| Compound | System | Theory | Mean bond length from Zn to the ligand's sulfuryl O [Å] | Mean bond length from Zn to water [Å] | Number of hydrogen bonds donated to the outer waters | Number of hydrogen bonds accepted from the outer waters |
|---|---|---|---|---|---|---|
| aqueous [Zn(SO4)2(H2O)4]²⁻ | octahedral, singlet, ligand bound by 2 sulfuryl O; ligand, in any protonation state: sulfate | B3LYP-D4/C-PCM with 12 explicit outer waters | 2.093 | 2.153 | 4 | 11 |